Simulation summary

Compound & Symmetry & Case & Functional & Remark & Surface energy γ [J m⁻²] & experiment \\
\hline
B1 SrO (1 1 0) surface & - & thickness t = 5.4 Å & DFT-LDA & doubtful: it includes the strain energy of another functional's geometry & 1.55 & - \\
W$_3$Mo$_4$ (0 0 1) surface & C2/m & thickness t = 10.5 Å & EAM (force field) & - & 2.55 & - \\
beta-Ga2O3 & C2/m & (100) surface, 17.9 Å film & DFT (PBE) & doubtful: it includes the strain energy of another functional's geometry & 0.53 & - \\
RuNi$_2$Si$_6$ (1 1 0) surface & Immm & thickness t = 6.3 Å & RPBE & doubtful: it includes the strain energy of another functional's geometry & 1.07 & - \\
beta-Sn (0 0 1) surface & I4$_1$/amd & thickness t = 8.9 Å & DFT (PBE) & - & 0.46 & Sn (I41/amd): mean surface energy = 0.685 J/m² (in Sn vapour, wire stretching) \\
GeSiCSn & R3m & (11-20) surface, 3.7 Å film & BLYP & doubtful: it includes the strain energy of another functional's geometry & 0.60 & - \\
WAs$_2$ (1 0 0) surface & C2/m & thickness t = 12.0 Å & PET-OMat-S (machine-learned potential) & - & 1.09 & - \\
Co$_2$Cu (0 0 1) surface & P2/m & thickness t = 12.3 Å & DFT (PBE) & - & 1.61 & - \\
trigonal Te (0001) surface & P3$_1$21 & thickness t = 8.0 Å & DFT (PBEsol) & - & 0.74 & - \\
YHg (1 1 0) surface & Pm$\bar{3}$m & thickness t = 15.6 Å & LDA (VWN) & doubtful: it includes the strain energy of another functional's geometry & 1.11 & - \\
Os4Cd3Si3 & C2/m & (100) surface, 21.0 Å film & DFT (PBEsol) & - & 1.42 & - \\
Al$_3$Ga$_3$As$_4$Sb$_2$ (0 1 0) surface & Cm & thickness t = 12.5 Å & DFT (PBE) & - & 0.64 & - \\
(1 0 0) AgCuAs2S2 surface & Pmn21 & 7.8 Å film & PET-OMAD-S (machine-learned potential) & - & 0.38 & - \\
CrFeSb2 & P-3m1 & (10-10) surface, 13.6 Å film & PET-OMat-S (machine-learned potential) & - & 1.02 & - \\
In$_2$Al$_3$P$_2$As$_3$ (11$\bar{2}$0) surface & R3m & thickness t = 8.1 Å & DFT (PBE) & doubtful: it includes the strain energy of another functional's geometry & 0.61 & - \\
2H-GaP (11$\bar{2}$0) surface & - & thickness t = 7.7 Å & PW91 & - & 0.65 & GaP (zinc-blende, F-43m): surface energy = 1.9 J/m² ((110) face) \\
Ag$_3$In$_2$BiO$_6$ (0 1 0) surface & C2/m & thickness t = 15.3 Å & DFT (PBEsol) & - & 0.83 & - \\
InAl2 & P-3m1 & (10-10) surface, 15.9 Å film & DFT (PBEsol) & - & 0.44 & - \\
anatase TiO2 & I41/amd & (110) surface, 5.3 Å film & DFT (PBE) & doubtful: it includes the strain energy of another functional's geometry & 0.90 & TiO2 (anatase, I41/amd): mean surface energy = 0.74 J/m² (anhydrous surface) \\
Fe$_3$Co$_2$ (0 1 0) surface & Fmmm & thickness t = 5.9 Å & DFT (PBEsol) & - & 2.68 & - \\
HfFe$_6$Ge$_6$ (10$\bar{1}$1) surface & P6/mmm & thickness t = 7.5 Å & SevenNet-0 (machine-learned potential) & not the ground state & 1.15 & - \\
Ta2N & P-3m1 & (10-10) surface, 13.4 Å film & DFT-LDA & doubtful: it includes the strain energy of another functional's geometry & 3.47 & - \\
rock-salt ZnO & Fm-3m & (001) surface, 10.7 Å film & MS2 & doubtful: it includes the strain energy of another functional's geometry & 0.77 & - \\
Sn$_4$As$_3$ (10$\bar{1}$1) surface & R$\bar{3}$m & thickness t = 3.5 Å & DFT (r2SCAN) & doubtful: it includes the strain energy of another functional's geometry & 0.56 & - \\
HfPtGe$_2$ (1 0 0) surface & Pmn2$_1$ & thickness t = 7.7 Å & DFT (r2SCAN) & doubtful: it includes the strain energy of another functional's geometry & 1.49 & - \\
corundum (Al$_2$O$_3$) & - & (0001) face, thickness t = 6.5 Å & SevenNet-l3i5 (machine-learned potential) & - & 1.45 & Al2O3 (R-3c): mean surface energy = 1 J/m² (from equilibrium with liquid nickel, sessile drop) \\
Mo$_2$Co (1 0 1) surface & I4/mcm & thickness t = 3.7 Å & PET-OMat-S (machine-learned potential) & - & 2.80 & - \\
YAlO$_3$ (11$\bar{2}$0) surface & R$\bar{3}$c & thickness t = 5.3 Å & DFT (PBE) & doubtful: it includes the strain energy of another functional's geometry & 1.20 & - \\
bcc K (1 1 1) surface & - & thickness t = 10.6 Å & DFT (PBE) & - & 0.14 & K (Im-3m): mean surface energy = 0.12 J/m² \\
VNbO$_4$ (1 0 0) surface & P$\bar{4}$2$_1$m & thickness t = 4.7 Å & DFT (PBEsol) & - & 1.10 & - \\
SC16 GaAs (0 0 1) surface & Pa$\bar{3}$ & thickness t = 10.6 Å & DFT (PBE) & - & 0.40 & GaAs (F-43m): surface energy = 0.73 J/m² (single crystal, (110) face, indentation bend fracture) \\
SnSe$_2$ (0 0 1) surface & Fd$\bar{3}$m & thickness t = 11.1 Å & DFT (r2SCAN) & doubtful: it includes the strain energy of another functional's geometry & 0.30 & - \\